{"formula": "clean Ge(100)-p(2×2) surface with asymmetric dimers", "case": "surface Ge atom (bonded to 3 Ge, and to C of the adsorbate; 0.4 Å below the adsorbate-free surface's top heavy atom) beside reacted AlEt3 (split into C4H10Al (on Ge) and C2H5 (on Ge)), surface concentration Γ = 0.78 nm⁻²", "xc": "r2SCAN ΔSCF on r2SCAN+rVV10 geometries", "remark": "its lab check passed, but had no case like this; a 3p hole stands in for the 3d one; other products may be lower", "Ge 3d5/2 core-level binding energy (CLBE, from the surface's pre-adsorption vacuum level, aligned to one measured peak) [eV]": 33.71, "Ge 3d5/2 relative binding energy (substrate line set to zero) [eV]": -0.09, "Ge 3d5/2 XPS shift due to initial-state effects, measured from the substrate's own peak [eV]": -0.25, "Ge 3d5/2 final-state shift vs. the substrate line [eV]": 0.16}